DFT results

Calculations on an inhibitor layer of diethyl sulfide (bound by Et2S → C2H5S* + C2H5*) on clean TiN(100) (surface cell area 1.78 nm²) with rev-vdW-DF2//r2SCAN+rVV10 (remark: r2SCAN+rVV10 missed its lab check on layers' densities and losses) yield a maximum coverage before sites run out or added molecules gain over 0.5 eV less than the first of 2.2 molecules per nm².